DFT results

## Al2O3/Ge(001) interface, Ge atom (bonded to 1 O at 1.84 Å and 3 Ge at 2.49 to 2.55 Å; 0.0 Å from the defect's centre; 0.3 Å into the Ge from the interface) at a Ge dangling bond (backed by three Ge) (charge +1; 0.3 Å into the Ge from the interface) in a stack
HSE06 results
remark: one small model of the interface; includes a wider rearrangement of the stack
germanium partial atomic charge (IAO scheme, ground state): 0.55 e

## GeO2/Ge(001) interface, Ge atom (bonded to 4 O at 1.73 to 1.75 Å; 1.5 Å into the amorphous GeO2 from the interface) in a stack
HSE06 results
remark: one small model of the interface
germanium partial atomic charge (IAO scheme, ground state): 1.67 e